Simulation summary

[r2SCAN] MgV2O4 [I4_1/a], V 2p core level, reference: vanadium, in space group 229: binding energy from the valence band top = 512.25 eV, screening part of the shift = -0.25 eV
[r2SCAN] kusachiite (Bi2CuO4), Cu 2p core level, reference: copper, in space group 225 (remark: Divalent Cu's line probably comes out about 2 eV too low, so even the shift's sign may be wrong): binding energy from the valence band top = 931.49 eV, binding energy shift = -1.21 eV, screening part of the shift = -1.17 eV
[r2SCAN] NbVO4 [I4_1md], Nb 3d core level, reference: niobium, in space group 229: binding energy from the valence band top = 205.75 eV, binding energy shift = 3.45 eV, screening part of the shift = 0.46 eV
[HSE06] C9H15GdO12 [Cc], Gd 3d5/2 core level: binding energy from the valence band top = 1181.05 eV